LaAu (Pnma, orthorhombic) / RPBE / formation energy -0.84 eV/atom
demicheleite-(Cl) (bismuth sulfochloride) (Pnma, orthorhombic) / r2SCAN+rVV10 / cohesive energy 3.14 eV per atom
calcium zinc oxysulfide (CaZnOS) (P6_3mc, hexagonal) / r2SCAN+D4 / lattice constant a 3.739 Å / lattice constant c 11.283 Å [experiment: a = 3.757 Å (hexagonal)]
phenakite (beryllium silicate) / revPBE+D3 / static dielectric constant 6.1 [experiment: static permittivity = 6.21 (phenakite)]